First-principles data

- silicon dioxide (C2/c, No. 15), (100) face, outermost layer SiO, subsurface O: r2SCAN outward relaxation of surface Si atoms relative to the slab center -0.75 Å, outward relaxation of surface O atoms relative to the slab center 0.32 Å
- Er₃CuSnS₇ (P6₃, No. 173), (101̄0) face, outermost layer S, subsurface S and Er: r2SCAN outward relaxation of surface S atoms relative to the slab center -0.21 Å
- Cu3Si (I4/mmm), (101) surface, ending in half a plane of Si over Cu: r2SCAN outward relaxation of surface Si atoms relative to the slab center -0.33 Å
- NbNi₄Rh (F4̄3m, No. 216), (110) face, outermost layer half a plane of Ni, subsurface NbNi₂Rh: r2SCAN outward relaxation of surface Ni atoms relative to the slab center -0.12 Å
- NiMnSc2O6 (P21/c), (010) surface, ending in O over O and Sc: r2SCAN+U outward relaxation of surface O atoms relative to the slab center -0.20 Å
- SrMg2Pt (Cmcm), (010) surface, ending in Sr over 2 Mg: r2SCAN outward relaxation of surface Sr atoms relative to the slab center -0.10 Å
- LaZnPO (P4/nmm, No. 129), (101) face, outermost layer P, subsurface ZnO: r2SCAN outward relaxation of surface P atoms relative to the slab center -0.09 Å
- delta-Ni₅Ga₃, (110) face, outermost layer half a plane of NiGa, subsurface Ni: r2SCAN outward relaxation of surface Ga atoms relative to the slab center -0.01 Å, outward relaxation of surface Ni atoms relative to the slab center -0.27 Å
- K3Ta2S11 (C2/c), (100) surface, ending in K over S and S: r2SCAN+rVV10 outward relaxation of surface K atoms relative to the slab center -0.16 Å
- CuMoF₆ (P1̄, No. 2), (011) face, outermost layer half a plane of Cu, subsurface F: r2SCAN+U outward relaxation of surface Cu atoms relative to the slab center -1.22 Å
- Ba8CuIn2 (C2/m), (201) surface, ending in Ba over Ba and Ba: r2SCAN outward relaxation of surface Ba atoms relative to the slab center -0.07 Å
- chromium orthovanadate-III, (112) face, outermost layer half a plane of O, subsurface half a plane of O and O: r2SCAN+U outward relaxation of surface O atoms relative to the slab center 0.09 Å